Calculated properties

compound	symmetry	system	theory	remark	result	measured
C9H6FNO3Te	P-1	-	r²SCAN+D3(BJ)	doubtful	hole conductivity effective mass (directional harmonic mean) 2.686 m_e	-
TiW2MoCo8	P3m1	-	EAM (force field)	-	cell volume per atom 13 Å³ per atom	-
Y2FeC	Immm	+0.5% biaxial strain in the (001) plane	DFT (PBEsol)	-	cell volume per atom 20 Å³ per atom	-
Hf2CrMn3	R-3m	-	MS0	doubtful	calculated bandgap energy 0.0 eV	-
ordered AgBS1.5Se0.5	C2	C2 order with 46% unlike pairs	hybrid DFT (HSE06)	doubtful: a label or description may not fit the structure that was computed	calculated bandgap energy 2.8 eV	-
strontia	P6_3/mmc	+2% biaxial strain in the (11-20) plane	hybrid DFT (HSE06)	-	calculated direct band gap 4.404 eV; median energy of optical excitations 10.27 eV; strain-induced change in total energy 7.789 meV atom⁻¹; average of the two in-plane principal stresses (tension taken as positive) 3.772 GPa	unstrained SrO (NaCl structure, Fm-3m): smallest direct gap = 5.79 eV (2 K, at X)
SC16 gallium(III) arsenide	-	+2% uniaxial strain along [110]	GFN1-xTB (tight binding)	-	strain-induced change in total energy 2.149 meV atom⁻¹; uniaxial stress (tension positive) 1.533 GPa	-
TaWS2Se2	P-3m1	-	HSE06+D3(BJ)	-	cell volume per atom 19 Å³ per atom	-
MgPt2	Fd-3m	on the lattice of MgNi2	MACE-MPA-0 (machine-learned potential)	-	longitudinal sound velocity vl (polycrystalline) 6.765 km/s; shear sound speed (polycrystalline) 3.044 km/s; θD from elastic constants 433.0 K	-
TaMoRh8	Cmmm	+1% biaxial strain in the (001) plane	hybrid DFT (HSE06)	-	cell volume per atom 14 Å³ per atom	-
AlAuB4	P6/mmm	at 3 GPa	DFT (r2SCAN)	-	lattice parameter along the a axis 3.019 Å; cell parameter along the c axis 7.129 Å; crystallographic density Dx 7.885 g cm⁻³; mean nearest-neighbour (NN) spacing 1.995 Å; shortest Al–X distance (X in the first shell) 2.307 Å; d_max from Al to its first coordination shell 2.307 Å	-
LiTiPb2O6	R3	-	DFT (PBEsol)	-	cell volume per atom 13 Å³ per atom	-
La3TeO3	R-3	-	DFT (PBEsol)	-	E_f -2.9 eV/atom	-
DyCsSe2	R-3m	-	hybrid DFT (HSE06)	doubtful: the run may have ended in a false, metastable or unconverged electronic or spin state	calculated bandgap energy 0.0 eV	-
Nb5Ag3	Cmm2	-	hybrid DFT (HSE06)	-	cell volume per atom 18 Å³ per atom	-
Ag2HgSiSeTe3	Cm	Cm order with 67% unlike pairs	DFT (PBEsol)	-	cell volume per atom 29 Å³ per atom	-
CaAg4P2	Cmmm	-	MS-PBEl	-	near-Fermi-level density of states (DOS, window half-width ≈ 0.2 eV) 0.251 states/eV per atom	-
Sr5Ba	P4/mmm	-	hybrid DFT (HSE06)	-	calculated bandgap energy 0.0 eV	-
CdInSbS	R3m	-	MACE-MPA-0 (machine-learned potential)	-	bulk modulus K 43 GPa	-
Ta8NbV5	Pm	-2% uniaxial strain along [100]	DFT (r2SCAN)	-	near-Fermi-level density of states (DOS, window half-width ≈ 0.4 eV) 1.400 states/eV per atom; strain-induced change in total energy 2.069 meV atom⁻¹; uniaxial stress (tension positive) -1.988 GPa	-
NaAs4N3O6	P6/mmm	-	HSE06+BSE	-	binding energy of the lowest zero-momentum exciton 1.252 eV; reflectance (589 nm) 11.46 %; n at 589 nm 2.023	-
ordered AlSb0.875As0.125	Fmm2	-	DFT (PBEsol)	without LO-TO splitting	ω_max(Γ) 341 cm^-1	-
VCoSi	Pnma	-	DFT (PBEsol)	-	near-Fermi-level density of states (DOS, window half-width ≈ 0.4 eV) 0.750 states/eV per atom	-
ordered SnZn0.5Cd0.5Te2	P3m1	-1% biaxial strain in the (0001) plane	r²SCAN+rVV10	-	cell volume per atom 34 Å³ per atom	-
La2PdCuO6	R-3	+2% biaxial strain in the (0001) plane	DFT (r2SCAN)	-	cell volume per atom 12 Å³ per atom	-
AuSnBi	I4mm	-	hybrid DFT (HSE06)	-	near-Fermi-level density of states (DOS, window half-width ≈ 0.2 eV) 0.381 states/eV per atom	-
ordered Ta0.5Nb0.5Co2Mo	P-4m2	-	DFT (r2SCAN)	-	E_f 0.3 eV/atom	-
BaRhSeO6	P312	-	optPBE-vdW	doubtful: the average over energy may be far from the value at the Fermi level itself, and can even change the other way	near-Fermi-level density of states (DOS, window half-width ≈ 0.2 eV) 0.542 states/eV per atom	-
Pb4MgS3Se2	I4mm	+1.5% shear strain between [100] and [001]	DFT (r2SCAN)	doubtful: the cells may differ in a second way, such as a distortion that only some of them made, so their differences needn't come from the stated change	calculated direct band gap 1.001 eV	-
PbRuO3	P2_1/m	-	DFT (r2SCAN)	-	cell volume per atom 13 Å³ per atom	-
ordered CuS0.25Te0.75	P4mm	-	hybrid DFT (HSE06)	-	calculated bandgap energy 0.0 eV	-
orthorhombic potassium aluminate	-	+1.6% biaxial strain in the (001) plane	DFT (r2SCAN)	-	strain-induced change in total energy 2.324 meV atom⁻¹; average of the two in-plane principal stresses (tension taken as positive) 1.606 GPa	-